Simulation summary

Q: What does DFT-r2SCAN give for O10 P2 Sn5 [P-1]?
A: The volume is 17.5 Å³/atom.

Task: estimate the r2SCAN+rVV10 result for MgAl2C2(0001) grown on MoSe2(0001).
Answer: work of separation 0.710 J/m², shortest distance across 2.69 Å and interface dipole -0.410 eV